Simulation summary

[rev-vdW-DF2] O-precovered Ru(0001) (9.8 O per nm²) with adsorbed N2O, 1.02 nm² cell (remark: this method missed its lab check on clean surfaces; an adsorbed state may be short-lived): change in adsorbate binding energy from the clean surface (positive = weakened, negative = strengthened) = 0.53 eV
[r²SCAN+rVV10//rev-vdW-DF2] CH3CHOH adsorbed on Mo(110) precovered with 2.3 acac per nm², 1.75 nm² cell, acac: acetylacetonate (remark: the same calculation in rev-vdW-DF2 missed its lab check on clean surfaces; the layer has a lower arrangement that the search missed; the clean surface's cell may differ in width): change in adsorbate binding energy from the clean surface (positive = weakened, negative = strengthened) = 0.25 eV